Simulation summary

compound, symmetry, case, method, phonon frequency below which 50% of the heat is carried for a grain size of 100 nm [cm⁻¹], phonon frequency below which 90% of the heat is carried for a grain size of 100 nm [cm⁻¹]
Co2Si-type dinickel germanide, -, 600 K, DFT-r2SCAN, 76, 191
BiRuO4, "C2/c, No. 15", 300 K, DFT-r2SCAN, 76, 290